We ran r²SCAN+rVV10 on the etch step (*O)Si(OH)3 + H2O(g) + NH3(g) → *OH + NH3(g) + Si(OH)4(g) (H2O breaking the last Si-O back bond, with NH3 as the proton's relay; once the site has reacted with 2 H2O) on α-cristobalite SiO2 cut along the (101) plane and hydroxylated to 4.9 Q³ Si–OH groups per nm² (supercell cross-section 1.63 nm²) and found that its ZPE correction to the activation energy from the adsorbed state is -0.04 eV, its ΔE_ZPE of the transition state vs. separated reactants is 0.17 eV, its zero-point vibrational energy (ZPVE) correction to the coadsorption energy of the two unreacted molecules is 0.20 eV and its zero-point energy correction to the reaction energy from separated reactants to separated products is -0.02 eV.
When the Pt(111)/w-GaN(0001)/Pt(111) capacitor in short circuit (single-domain film of 8 cation layers, sharp interfaces, fcc Pt electrodes strained to the film lattice, layer 1 at the interface P points away from) is calculated with r²SCAN+rVV10 (remark: not checked against measurements), the LDOS at EF (cation plane 1) is 0.026 per eV per cation, the LDOS at EF (cation plane 2) is 0.0032 per eV per cation, the LDOS at EF (cation plane 3) is 0.00054 per eV per cation, the LDOS at EF (cation plane 4) is 0.00023 per eV per cation, the LDOS at EF (cation plane 5) is 0.00054 per eV per cation and the LDOS at EF (cation plane 6) is 0.0023 per eV per cation.
When Ta substituting for one Si atom at a depth of 1.4 Å in Si-terminated NiSi2(111) is calculated with RPBE on rescaled rev-vdW-DF2 geometries (remark: the same calculation in rev-vdW-DF2 missed its lab check on pure metals), the formation energy of substitutional Ta on the Si site (referenced to the elemental solids) is 0.97 eV and the E_segr from a like site at 4.6 Å depth to this site (negative if exothermic) is 0.22 eV.
We ran CCSD(T)//ωB97X-D3(BJ) on the reaction RuOCl(g) → RuO(g) + Cl(g) (remark: not checked against measurements; some of this molecule's thresholds have a large triples correction; a ground state's spin is unsure) and found that its 0 K bond dissociation energy is 3.61 eV.
We ran r²SCAN ΔSCF on r²SCAN+rVV10 geometries on an Al atom (bonded to O and 2 C) of gaseous isopropoxodimethylaluminium (AlMe2(OiPr)) (free molecule) (remark: its lab check passed, but lacked some of these elements; its calibration, in a metal, may not carry over) and found that its Al 2p3/2 core ionization energy (vacuum-level reference, calibrated using one measured peak) is 79.44 eV.
We ran r2SCAN on an O atom (bonded to 4 In; 3.78 Å from the defect) at interstitial H (charge -1; as H on metal; nearest metals In at 1.8 Å, Zn at 1.9 Å, Ga at 2.7 Å, In at 2.9 Å and In at 3.3 Å) in amorphous 3:1:1 indium-gallium-zinc oxide (remark: not checked against measurements; a learned potential made the glass; usually not the lowest form at this charge; without the cell's charged background, about 0.2 eV higher per unit of positive charge; with the core hole its sign may differ) and found that its initial-state chemical shift of the O 1s binding energy from its mean in the defect-free film is 0.03 eV and its defect-induced initial-state shift in the O 1s binding energy of the same atom is -0.03 eV.
When Rh_5 on clean GaN(10-10) (lowest-energy isomer identified, without surface reaction) is calculated with r²SCAN+rVV10 (remark: this method missed its lab check; a larger cell may hold a lower, longer shape), the per-atom dissociation energy of the supported cluster into isolated adatoms is 1.07 eV, the single-atom removal energy, referenced to an isolated adatom on the surface is 1.84 eV, the per-atom energy with the bulk metal as zero is 1.57 eV, the mean adsorption energy per atom relative to free atoms (positive = exothermic) is 4.21 eV and the energy required to break up into separate 3- and 2-atom clusters on the surface is 1.62 eV.
When the reaction 2 Rh(acac)(CO)2(g) + 9 AlH(CH3)2(g) → Rh2Al9(s) + 2 CH3CCC(CH3)O(g) + 8 C2H2(g) + 6 CO(g) + 49/2 H2(g) (acac: acetylacetonate) is calculated with r²SCAN+rVV10//rev-vdW-DF2 (remark: this method missed its lab check, putting depositions too far uphill), the reaction energy from total electronic energies is 29.16 eV, the reaction Gibbs energy at 200 °C with all gaseous species at partial pressures of 1 bar is 8.88 eV, the reaction Gibbs energy at 300 °C with all gaseous species at partial pressures of 1 bar is 5.48 eV and the reaction Gibbs energy at 400 °C with all gaseous species at partial pressures of 1 bar is 2.06 eV.
When Sb on Al's site in α-Al2O3 (space group R-3c) (charge -1, spin 1/2, about C3 symmetry, nucleus: Al with 6 O at 1.85 to 2.00 Å, 4.63 Å from the atom with the most spin, mean of 3 alike) is calculated with DD-PBE0 on HSE06 geometries (remark: the isotropic part lacks core polarization), the ²⁷Al isotropic hyperfine coupling constant is 4.92 MHz and the ²⁷Al anisotropic hyperfine constant b (A∥ = a + 2b) is 0.52 MHz.
We ran scalar-relativistic PBE0 on an isolated system of one neutral helium atom and one neutral cobalt atom (lowest electronic state found, relative to the separated-atom limit) (remark: not checked against measurements) and found that its pair potential V(r) at r = 1.2 Å is 3.311 eV, its pair potential V(r) at r = 1.3 Å is 2.213 eV, its pair potential V(r) at r = 1.4 Å is 1.587 eV, its pair potential V(r) at r = 1.5 Å is 1.129 eV, its pair potential V(r) at r = 1.6 Å is 0.858 eV and its pair potential V(r) at r = 1.8 Å is 0.586 eV.
When the reaction HfCl4 → HfCl3* + Cl* at a full inhibitor layer of tris(dimethylamino)(methyl)silane (bound by SiMe(NMe2)3 → SiC5H15N2* + C2H6N*; 1.3 per nm²) on bare W(110) (1.48 nm² cell, gas at 10 Pa) is calculated with transition-state theory on optB88-vdW//r²SCAN+rVV10 (remark: not checked against measurements; a higher saddle may lie on the way; a product has no bond to the surface, and might desorb; from a constrained structure, not a true saddle; other bonds change too; the inhibitors move aside, over an unknown barrier; the top may be a constrained point on the way into the layer; with estimated vibrations), the log10 of the back-reaction rate constant in s⁻¹ at 250 °C is -4.4.
When acid hydrolysis of the Ge–O bond in the GeO2 cluster model Ge(OH)3-OGeH3 by aqueous H3O⁺ (3 extra explicit H2O, [etchant] = 1 M, associative alternative to the lowest pathway found) is calculated with ωB97M-V/SMD//B3LYP-D4 (remark: this method missed its lab check; probably too high, as the hydronium must stay beside the bond), the Gibbs free energy of activation ΔG‡ at 25 °C for the greatest climb from the reactants or any previously reached minimum is 54.2 kJ/mol.
We ran r²SCAN+rVV10 on pyridine adsorbed on Si(100)-(2×1), with one Cl on each dimer atom (associative (non-dissociative) adsorption at 0.85 nm⁻²) and found that its sum of the net atomic Bader charges over the adsorbate is 0.02 e and its vacuum energy level shift on adsorption is -0.21 eV.
We ran optB88-vdW//rev-vdW-DF2 on scission of surface-bound Al(CH2CHCH2)(C2H5)2 into surface-bound Al(CH2CHCH2)(C2H5) and C2H5 on the Al/Co termination of CoAl(110) (remark: this method puts whole depositions too far uphill; a bond is so stretched that an adsorbate may be little more than its pieces) and found that its reaction energy E_rxn, non-interacting separate adsorbates is -0.18 eV.
We ran scalar-relativistic CCSD(T) on an isolated system of one neutral oxygen atom and one neutral rhodium atom (lowest-lying state found, central collision (b = 0), energy in the centre-of-mass frame) (remark: not checked against measurements) and found that its distance of closest approach at 1 eV is 1.338 Å, its distance of closest approach at 3 eV is 1.294 Å, its distance of closest approach at 10 eV is 1.191 Å, its distance of closest approach at 30 eV is 1.034 Å, its distance of closest approach at 100 eV is 0.826 Å and its distance of closest approach at 300 eV is 0.642 Å.
When the reaction PCl2Br(g) → PClBr(g) + Cl(g) is calculated with PBE0-D3(BJ)//ωB97X-D3(BJ) (remark: not checked against measurements), the 0 K bond dissociation energy is 3.21 eV.